formula, symmetry, system, method, remark, result
hexagonal Ca3TiCAs2, P-6m2, under 1 GPa pressure, GGA-PBEsol, not the ground state, density of states within about 0.2 eV of the Fermi energy 0.571 states/eV per atom; spin polarization ratio near the Fermi energy 11.30 %; largest on-site spin moment 0.893 μB
tetragonal niobium dioxide (NbO2), I41/amd, +1.5% biaxial strain parallel to (001), WC, -, density of states within about 0.2 eV of the Fermi energy 0.276 states/eV per atom